Calculated properties

AgYS2(11-20) (P3m1) (d_slab = 10.0 Å) was studied in r2SCAN+D3(BJ)-ATM, where its surface energy equals 0.80 J/m2.
Within DFT-r2SCAN, In3Au2(0001) (P6_3/mmc) (d_slab = 19.9 Å) is found to have a surface energy of 0.70 J/m2.
Within DFT-PBEsol, the (110) surface of Hf5Pd3 (P4/mmm) (6.9 Å film) is found to have a surface energy of 1.95 J/m2.
InBi3S6(0 1 0) (P2_1/m) (d_slab = 8.0 Å) was studied in DFT (LDA) (remark: doubtful: it includes the strain energy of another functional's geometry), where its surface energy equals 0.56 J/m2.
The (11-20) surface of In3Ga2As2Sb3 (R3m) (6.6 Å film) was studied in DFT-PBEsol, where its surface energy equals 0.52 J/m2.
Al4Co2Ru3Nb(1 1 0) (P4mm) (d_slab = 6.4 Å) was studied in HISS (remark: doubtful: it includes the strain energy of another functional's geometry), where its surface energy equals 2.49 J/m2.
Within r2SCAN+rVV10, Al4CuAg(11-20) (P3m1) (d_slab = 4.2 Å) (remark: doubtful: the cells may differ in a second way, such as a distortion that only some of them made, so their differences needn't come from the stated change) is found to have a surface energy of 1.26 J/m2.
Within PET-MAD-S 1.6 (machine-learned potential), the (100) surface of TaW2 (C2/m) (9.6 Å film) is found to have a surface energy of 3.62 J/m2.
Within HISS, the (11-20) surface of InGa3P3As (R3m) (4.0 Å film) (remark: doubtful: it includes the strain energy of another functional's geometry) is found to have a surface energy of 0.59 J/m2.
Within DFT-HSE06, the (110) surface of MgRuCoSi (F-43m) (10.3 Å film) (remark: doubtful: it includes the strain energy of another functional's geometry) is found to have a surface energy of 2.02 J/m2.
OsNaO3(1 0 0) (Pnma) (d_slab = 5.4 Å) was studied in DFT-HSE06 (remark: doubtful: it includes the strain energy of another functional's geometry), where its surface energy equals 1.01 J/m2.
Within DFT-r2SCAN, CoRu3(10-10) (P6_3/mmc) (d_slab = 4.6 Å) (remark: doubtful: it includes the strain energy of another functional's geometry) is found to have a surface energy of 2.94 J/m2.
A (0001)-oriented surface of Ta (elemental tantalum) (P6_3/mmc) (d_slab = 9.3 Å) was studied in DFT-PBEsol, where its surface energy equals 3.66 J/m2. Experiment gives Ta (bcc, Im-3m) a mean surface energy of 2.8 J/m².
Zr5Sc4(1 0 0) (I4/mmm) (d_slab = 9.5 Å) was studied in PET-MAD-S 1.6 (machine-learned potential), where its surface energy equals 1.64 J/m2.
SrGeOSe2(1 0 0) (P2_12_12_1) (d_slab = 4.6 Å) was studied in DFT-r2SCAN, where its surface energy equals 0.38 J/m2.
The (001) surface of CaRhP (P213) (12.3 Å film) was studied in SevenNet-0 (machine-learned potential), where its surface energy equals 0.99 J/m2.
Au2NiMo(1 1 0) (P4mm) (d_slab = 7.8 Å) was studied in DFT-PBEsol, where its surface energy equals 1.85 J/m2.
Within MACE-MPA-0 (machine-learned potential), RbSbS2(0 0 1) (P-1) (d_slab = 11.5 Å) is found to have a surface energy of 0.13 J/m2.
Al2Cu4Ag(1 0 0) (I4/mmm) (d_slab = 4.5 Å) was studied in r2SCAN+D3(BJ)-ATM (remark: doubtful: it includes the strain energy of another functional's geometry), where its surface energy equals 1.86 J/m2.
InAg2Se2S(0 1 0) (Cc) (d_slab = 18.7 Å) was studied in DFT-PBEsol, where its surface energy equals 0.41 J/m2.
Mn5VTa4(1 0 1) (P4/mmm) (d_slab = 8.8 Å) was studied in DFT-HSE06 (remark: doubtful: it includes the strain energy of another functional's geometry), where its surface energy equals 3.92 J/m2.
The (100) surface of Hf2B3 (Cmcm) (5.2 Å film) was studied in PET-MAD-S 1.6 (machine-learned potential), where its surface energy equals 3.69 J/m2.
Within DFT-r2SCAN, the (11-20) surface of Ga3Al2P4Sb (R3m) (3.9 Å film) is found to have a surface energy of 0.61 J/m2.
AlCuNiIr(1 1 0) (F-43m) (d_slab = 6.2 Å) was studied in DFT-PBEsol (remark: doubtful: the cell's symmetry or starting geometry may have kept it from a lower structure), where its surface energy equals 2.20 J/m2.